{"compound": "C4H14N12O2", "space_group": "P21/c", "method": "r2SCAN+rVV10", "mean Bader charge on carbon atoms [e]": 1.34, "mean Bader charge on hydrogen atoms [e]": 0.50, "mean Bader charge on oxygen atoms [e]": -1.27, "mean Bader charge on nitrogen atoms [e]": -0.82}
{"compound": "AsLuP₄", "space_group": "P2₁/m, #11", "method": "r²SCAN", "mean Bader charge on lutetium atoms [e]": 1.83, "mean Bader charge on arsenic atoms [e]": -0.36, "mean Bader charge on phosphorus atoms [e]": -0.37}